When sp²-bonded a-BN with one extra Zn atom (in the 0 charge state, mean over the most stable site of each cell) is calculated with HSE06 on r²SCAN geometries (remark: not checked against measurements; the glass is a bond-switching model; the glass settled further in some cells), the solution energy (atomic Zn reference) is -1.38 eV.